Computed values

With r²SCAN+rVV10, we obtain for a S-for-Se substitution (site 2 of 6) in MgCd2Se3 [Cm] (1 out of 12) (remark: doubtful: it includes the strain energy of another functional's geometry) a substitution energy of -0.27 eV.
Calculations on a Pb-for-Nb substitution in A15 Nb3Ir (1 out of 24) with HSE06 hybrid DFT yield a substitution energy of 1.88 eV.
With BLYP, we obtain for an I-for-Se substitution in ordered Hg0.5Zn0.5S0.75Se0.25 [Cm] (1 out of 4) (remark: doubtful: it includes the strain energy of another functional's geometry) a substitution energy of 0.89 eV.
With SevenNet-l3i5 (machine-learned potential), we obtain for N substituting for O in NaBa3BiO6 [R-3c] (1 in 24) a substitution energy of 4.69 eV.
Calculations on Ge substituting for Ga (next to 2 Co and 3 Ga) in LaCoGa6 [P4/mmm] (1 in 24) with PET-OMAD-S (machine-learned potential) yield a substitution energy of -0.02 eV.
Calculations on a Fe-for-Mn substitution in Mn3Co [P63/mmc] (1 out of 18) with SevenNet-0 (machine-learned potential) yield a substitution energy of -0.08 eV.
With r2SCAN meta-GGA, we obtain for a Mg-for-Mn substitution in dimanganese boride (Mn2B) [I4/mcm] (1 out of 16) (remark: doubtful: the cells may be in different spin or electronic states, so their differences needn't come from the stated change) a substitution energy of -1.72 eV.
Calculations on a F-for-B substitution in MoAlB4 [Immm] (1 out of 16) with r²SCAN+SOC (remark: doubtful: it includes the strain energy of another functional's geometry) yield a substitution energy of 0.31 eV.